| formula | system | method | remark | result |
|---|---|---|---|---|
| neutral Kr atom interacting with a neutral Zr atom in vacuum | lowest electronic state found, classical scattering, repulsive part of the potential, Zr projectile on a stationary Kr target, lab-frame energy | scalar-relativistic r²SCAN | not checked against measurements | elastic stopping cross section at 209 eV 528 eV Å²; elastic stopping cross section at 627 eV 956 eV Å²; elastic stopping cross section at 2089 eV 1640 eV Å²; elastic stopping cross section at 6266 eV 2590 eV Å² |
| amorphous mixed oxide of indium, gallium and zinc in the atomic proportions 3:1:2 | Zn atom (bonded to 5 O at 1.93 to 2.32 Å), defect-free, melt-quenched sample 7 | HSE06 on r²SCAN geometries | such values missed their lab check; a learned potential made the glass | C_Q (e²qQ/h) of ⁶⁷Zn 21.9 MHz |